Simulation summary

Q: What does r²SCAN+rVV10 give for Sr2PdGa (R3m)?
A: The formation energy from the elements is -0.55 eV/atom.

Q: What does r2SCAN give for the calcium zirconium nitride Ca4ZrN4 (P-1)?
A: The formation energy from the elements is -1.32 eV/atom.

Task: estimate the r2SCAN result for a random substitutional alloy of Gd0.875Y0.125VO4 (I4_1/amd).
Answer: formation energy from the elements -3.26 eV/atom

Task: estimate the r²SCAN+rVV10 result for a random substitutional alloy of AlSb0.891As0.109 (F-43m).
Answer: formation energy from the elements -0.27 eV/atom

Task: estimate the r²SCAN+U result for a random substitutional alloy of Ta2V0.75Cr0.25O6 (P4_2/mnm).
Answer: formation energy from the elements -3.00 eV/atom

Task: estimate the r²SCAN+U result for the strontium cobalt iridium oxide Sr3CoIrO6 (C2/c).
Answer: formation energy from the elements -2.27 eV/atom

Q: What does r2SCAN give for a random alloy of Co21Ga0.5Cr1.5B6 (Fm-3m)?
A: The formation energy from the elements is -0.09 eV/atom.

Task: estimate the r2SCAN result for a random substitutional alloy of Cu2Cd0.375Zn0.625GeS4 (Pmn2_1).
Answer: formation energy from the elements -0.54 eV/atom